Within r2SCAN+rVV10, KBiP2Se6 [#4] is found to have a mean onsite force constant of the potassium atoms of 28 N/m, a mean onsite force constant of the bismuth atoms of 67 N/m, a mean onsite force constant of the phosphorus atoms of 291 N/m and a mean onsite force constant of the selenium atoms of 114 N/m.
B$_6$Ba$_7$IrO$_{18}$ [R$\bar{3}$] was studied in r²SCAN, where its mean onsite force constant of the barium atoms equals 106 N/m, its mean onsite force constant of the iridium atoms equals 580 N/m, its mean onsite force constant of the boron atoms equals 586 N/m and its mean onsite force constant of the oxygen atoms equals 288 N/m.